According to r2SCAN+rVV10, Cu3HgTi24Se48I (Pm, no. 6) has a ΔH_f of -1.20 eV atom⁻¹.
According to DFT (r2SCAN), Lu2Y2Ge3 (I2_13, no. 199) has a ΔH_f of -0.96 eV atom⁻¹.
According to DFT (r2SCAN), W2Pt2C (P-3m1, no. 164) has a ΔH_f of -0.01 eV atom⁻¹.
According to DFT (r2SCAN), HfZr3Ti5 (P-6m2) has a ΔH_f of 0.03 eV atom⁻¹.